Computed values

Compound, Symmetry, Case, Method, Result, measured
ordered In0.75Al0.25N, "Cm, #8", -, r2SCAN+rVV10, volume 14.1 Å³/atom, -
MgW2O6 (magnesium tungsten oxide), "P21/c, #14", -, PBEsol, density 8.20 g/cm³; energy above competing phases 42 meV/atom, -
O11SnSrV2W, "Cc, #9", -, r2SCAN, volume 14.6 Å³/atom, -
InS (indium sulfide), "Pnnm, #58", -, r2SCAN, lattice thermal conductivity in its best direction at 300 K by the Boltzmann equation in r2SCAN 8.80 W/(m K), -
CeHfO6Sb, "P312, #149", temperature: 300, r2SCAN, share of the heat-carrying phonons' scattering that is by four-phonon collisions at 300 K by the Boltzmann equation in r2SCAN 4.1 %; free path beyond which half of the heat is carried at 300 K by the Boltzmann equation in r2SCAN 42.0 nm, -
Cu2Ge3O8, "C2/m, #12", -, r2SCAN+U, largest atomic moment 0.73 μB; magnetisation 0.00 T; lead of parallel spins over the best other order -3 meV per magnetic atom, -
Nb5Be2Si, I4/mcm, -, PBEsol, density 7.20 g/cm³; energy above competing phases 48 meV/atom; states at Fermi level 0.75 per eV per atom, -
RbSbSiO5, Pna21, -, r2SCAN, calculated least direct gap 3.84 eV, -
BFe3GaMn3Si, "P-6, #174", -, r2SCAN, shear modulus 91 GPa; Young's modulus 226 GPa, -
HgIn2Se2 (mercury indium selenide), "R-3m, #166", -, r2SCAN+rVV10, density 6.33 g/cm³; cohesive energy 2.71 eV/atom, -
Bi2Se3 (bismuth selenide), "C2/m, #12", -, HSE06+D3, energy of formation -0.36 eV/atom, Bi2Se3 (R-3m): formation enthalpy = -140.2 kJ/mol (298 K)
HfW3O8 (hafnium tungsten oxide), "P3m1, #156", "temperature: 300, grain: 50", r2SCAN+U, lattice thermal conductivity along c at 300 K by the Boltzmann equation in r2SCAN+U 12.03 W/(m K); share of the lattice thermal conductivity in r2SCAN+U at 300 K that is left in grains of 50 nm 40 %, -
LiSi3As3, Cmc21, -, HSE06, calculated least direct gap 1.37 eV, -
Na2O2 (sodium oxide), "P63/mmc, #194", -, rev-vdW-DF2, energy of formation -1.18 eV/atom, Na2O2 (P-62m): formation enthalpy = -510.9 kJ/mol (298 K)
KGaV2O7 (potassium gallium vanadium oxide), "P21/c, #14", -, r2SCAN+U, shear modulus 37 GPa; Young's modulus 95 GPa, -
Y2Bi3Te, P4/nmm, -, r2SCAN+rVV10, density 8.66 g/cm³; energy above competing phases 71 meV/atom; cohesive energy 4.05 eV/atom; states at Fermi level 0.37 per eV per atom, -